First-principles data

PBE gives Rb2Hf2O5 [P4/mmm] a formation energy of -2.74 eV per atom.
SevenNet-0+D3(BJ) (machine-learned potential) predicts that ScGaO3 [C2/m] (remark: without LO-TO splitting) has a highest zone-center phonon frequency of 704 cm⁻¹.